Calculated properties

DFT-LDA predicts that trigonal tin dioxide in P3221 (remark: doubtful: it includes the strain energy of another functional's geometry) has an energy difference ΔE with respect to the C2221 phase of -132.0 meV/atom.
GGA-PBE predicts that cristobalite silica in P41212 (remark: doubtful: it includes the strain energy of another functional's geometry) has an energy difference ΔE with respect to the C2221 phase of -1.18 meV/atom.
SevenNet-0 (machine-learned potential) predicts that orthorhombic Y3TaO7 in Cmme has an energy difference ΔE with respect to the C2221 phase of 255.0 meV/atom.